First-principles data

1. wurtzite gallium mononitride, Fe_Ga–As_N, charge 0, spin 5/2, about C3v symmetry, nucleus: Ga with 3 N at 1.93 to 1.94 Å and 1 As at 2.27 Å, 3.8 Å from the atom with the most spin, mean of 3 alike: HSE (remark: the isotropic part lacks core polarization) Fermi contact term for ⁶⁹Ga 6.32 MHz, dipolar hyperfine coupling T(⁶⁹Ga) (A∥ = A_iso + 2T) 1.38 MHz